We ran r2SCAN on r2SCAN+rVV10 geometries on a surface Mo atom (bonded to 10 Mo, and to N of the adsorbate; 0.1 Å above the adsorbate-free surface's top heavy atom; one of 3 alike) beside the adsorbed product of the step NH2* → NH* + H* (earlier: NH2 is adsorbed alone) on bare Mo(110) (coverage 0.89 per nm²) (remark: the product may have lower forms) and found that its net Bader charge of the molybdenum atom in the ground state is 0.27 e, its Mo Bader charge (core-hole state, incl. hole charge) is -0.17 e and its difference between the highest and lowest initial-state Mo 3d5/2 shifts of like atoms is 0.15 eV.